Compound; Symmetry; Case; Method; Remark; Radial force constant for the shortest H–Al contact (counting Al atoms neighbouring H or its unrelaxed site) [eV/Å²]; k_stretch(H–Al) for the 2nd–3rd nearest Al neighbouring H or its starting site [eV/Å²]; H–Al stretching force constant for the 4th nearest Al among the neighbors of H and of its initial site [eV/Å²]; k_stretch(H–Sb) for the 2 nearest Sb neighbouring H or its starting site [eV/Å²]
AlSb; F-43m; H on Sb's site, neutral, H relaxed off the site, like an interstitial beside a vacancy; PBEsol; rough, as an atom is too loosely held to be harmonic; 9.6; -0.3; -0.2; 0.4